First-principles data

According to r2SCAN, interstitial O paired with Ti substituting for Cu in cubic Cu in Fm-3m (cell with 108 lattice sites, defect–defect distance 4.12 Å, 1 bridging host atom, O 6-fold coordinated to Cu) has a shortest O-Cu distance of 1.94 Å.